First-principles data

## trivalent Ge center back-bonded to two Ge atoms and one O atom near the Ge(001)/Al2O3 interface, 0.3 Å into the Ge from interface 2, the lower (001) face of Ge against Al2O3, total charge 0, reaction: Ge-H + H′2 → Ge-H′ + HH′
HSE06 hybrid DFT results
remark: one path at one site in one model; more than one step, with one saddle converged; not checked against measurements
energy of the transition state with respect to a lone neutral passivated site and a free H2 molecule: 2.15 eV

## O dangling bond (backed by three Hf) near the interface of amorphous HfO2 on monolayer WS2, 1.8 Å into the amorphous HfO2 from interface 1, total charge 0, reaction: O-H + H′2 → O-H′ + HH′
HSE06+D3(BJ) results
remark: one path at one site in one model; an end point may not be fully relaxed; more than one step, with one saddle converged; not checked against measurements
energy of the transition state with respect to a lone neutral passivated site and a free H2 molecule: 0.99 eV

## near-interface N dangling bond back-bonded to two Ga and one Al for Si3N4 on polar Al0.25Ga0.75N faces, 0.8 Å into the Al0.25Ga0.75N from interface 2, the N face, (000-1), of Al0.25Ga0.75N against Si3N4, total charge 0, reaction: N-H + H′2 → N-H′ + HH′
HSE06 hybrid DFT results
remark: one path at one site in one model; more than one step, with one saddle converged; not checked against measurements
energy of the transition state with respect to a lone neutral passivated site and a free H2 molecule: 2.13 eV

## a Si dangling bond (backed by three Si) near the interface of HfO2 on Si(001), 0.6 Å into the Si from interface 1, the upper (001) face of Si against HfO2, total charge 0, reaction: Si-H + H′2 → Si-H′ + HH′
r²SCAN+rVV10 results
remark: one path at one site in one model; an end point may not be fully relaxed; more than one step, with one saddle converged; the same calculation in HSE06 missed its lab check
energy of the transition state with respect to a lone neutral passivated site and a free H2 molecule: 2.36 eV

## N dangling bond (backed by three Si) near the interface of Si3N4 on Si(111), 5.2 Å into the amorphous Si3N4 from interface 1, total charge 0, reaction: N-H + H′2 → N-H′ + HH′
HISS results
remark: one path at one site in one model; more than one step, with one saddle converged; not checked against measurements
energy of the transition state with respect to a lone neutral passivated site and a free H2 molecule: 2.34 eV

## near-interfacial As-centered dangling bond (back-bond atoms: 2 Ga) in Al$_2$O$_3$-covered, As-terminated GaAs(001), 0.7 Å into the GaAs from interface 1, the upper As-terminated (001) face of GaAs against Al2O3, total charge 0, reaction: As-H + H′2 → As-H′ + HH′
HSE06 hybrid DFT results
remark: one path at one site in one model; an end point may not be fully relaxed; more than one step, with one saddle converged; not checked against measurements
energy of the transition state with respect to a lone neutral passivated site and a free H2 molecule: 1.53 eV